Computed values

At the r2SCAN meta-GGA level, Mg1 N1 Zr3 (space group #221) shows a compression modulus of 133 GPa.

According to SevenNet-0 (machine-learned potential), Ba2 Co1 O2 Se2 Zn1 (space group #156) (fixed Sr2CoZnO2Se2 cell) (remark: without LO-TO splitting) has a highest optical phonon frequency at Γ of 550 cm⁻¹.